3R-ScCuO$_{2}$, biaxial ε$_{∥}$ = +3%, (10-10) plane
functional: DFT-PBEsol
remark: doubtful
direction-averaged lattice contribution to the thermal conductivity at room temperature: 17.85 W/(m·K)
lattice contribution to the c-axis thermal conductivity at room temperature: 25.75 W/(m·K)
average κ$_{L}$ at room temperature (isotopically pure): 18.16 W/(m·K)

BN in F-43m, at 8 GPa
functional: PET-OMat-S (machine-learned potential)
direction-averaged lattice contribution to the thermal conductivity at room temperature: 848.5 W/(m·K)
average κ$_{L}$ at room temperature (isotopically pure): 1731 W/(m·K)
expt.: BN (zinc blende, F-43m) at ambient pressure: thermal conductivity = 740 W/(m K) (300 K, highest experimentally achieved)